Simulation summary

Compound	Symmetry	Case	Method	Remark	Substitution energy [eV]
ordered Hg$_{0.5}$Zn$_{0.5}$S	#160	antimony at the zinc position (Sb$_{Zn}$), substitution level 1/7	PBEsol+D3(BJ)	doubtful: it includes the strain energy of another functional's geometry	2.57
HgSb$_{2}$O$_{6}$	#162	silicon at the antimony position (Si$_{Sb}$), substitution level 1/6	PBE	-	-1.51
WMoCuAl$_{5}$	#123	titanium at the molybdenum position (Ti$_{Mo}$), substitution level 1/4	PBE	-	0.03
PtAu$_{4}$	#166	zinc at the platinum position (Zn$_{Pt}$), substitution level 1/7	rev-vdW-DF2	doubtful: it includes the strain energy of another functional's geometry	-0.82
InGa3Al2N6	P3m1	Cd substituting for Al (site 2 of 2), 1 in 6	PET-OMat-S (machine-learned potential)	-	4.50
Zr2TaC2N	I4/mmm	Sn substituting for Zr, 1 in 10	PBEsol	-	5.61
GeSb$_{2}$Te$_{4}$	#166	tin at the antimony position (Sn$_{Sb}$), substitution level 1/8	PBEsol	-	-0.38
B$_{3}$N$_{2}$P	#156	sulfur at the phosphorus position (S$_{P}$), substitution level 1/4	LDA	doubtful: it includes the strain energy of another functional's geometry	0.64
TiAl3	C2/m	Hf substituting for Ti, 1 in 6	PW91	doubtful: it includes the strain energy of another functional's geometry	0.22
Ge$_{2}$SbAlTe$_{5}$	#156	phosphorus at the tellurium position (P$_{Te}$) (next to 6 Ge), substitution level 1/20	LDA	doubtful: it includes the strain energy of another functional's geometry	0.63
ordered Ta$_{0.75}$Nb$_{0.25}$S$_{2}$	#25	phosphorus at the sulfur position (P$_{S}$) (site 1 of 4), substitution level 1/16	PET-OMAD-S (machine-learned potential)	doubtful: it includes the strain energy of another functional's geometry	1.95
Y2GaAlN4	P2/m	Ti substituting for Ga, 1 in 4	PET-OMAD-S+D3(BJ) (machine-learned potential)	-	-3.11
Li$_{2}$AgSn	#216	gold at the silver position (Au$_{Ag}$), substitution level 1/8	r2SCAN	-	-0.68
SnGeSSe3	P3m1	Bi substituting for Sn, under -1.6% of biaxial strain in the (0001) plane, 1 in 4	LDA	doubtful: it includes the strain energy of another functional's geometry	1.20
Tl$_{3}$SbS$_{3}$	#160	tellurium at the sulfur position (Te$_{S}$), substitution level 1/12	r2SCAN+rVV10	doubtful: it includes the strain energy of another functional's geometry	0.71
Ti$_{3}$Mo$_{3}$Al$_{2}$C$_{4}$	#156	iron at the molybdenum position (Fe$_{Mo}$) (site 3 of 3), substitution level 1/12	PBE	-	0.79
ordered Sn$_{0.125}$Si$_{0.375}$Ge$_{0.5}$	#160	indium at the tin position (In$_{Sn}$), substitution level 1/4	PBE	doubtful: it includes the strain energy of another functional's geometry	0.14
Mo	-	lead at a substitutional site (Pb$_{Mo}$), substitution level 1/32	PET-MAD-S 1.6 (machine-learned potential)	-	1.95
CsOs2O6	I41/amd	K substituting for Cs, 1 in 4	PBEsol	-	0.36
GeBi$_{2}$Te$_{4}$	#166	bromine at the tellurium position (Br$_{Te}$) (3-fold site), substitution level 1/16	LAK	doubtful: it includes the strain energy of another functional's geometry	-0.38
ordered Ga$_{0.5}$Al$_{0.5}$Sb	#6	indium at the gallium position (In$_{Ga}$) (site 2 of 3), substitution level 1/6	PBEsol	-	0.17
Re$_{4}$As$_{6}$S$_{3}$	#160	vanadium at the rhenium position (next to 3 As, 3 Re and 3 S), substitution level 1/8	LDA	doubtful: it includes the strain energy of another functional's geometry	-0.08
GeSi2O6	C2	Al substituting for Ge, 1 in 4	PBE	-	-1.33
B2 NiMn	Pm-3m	Ag substituting for Ni, 1 in 16	PBEsol	-	1.29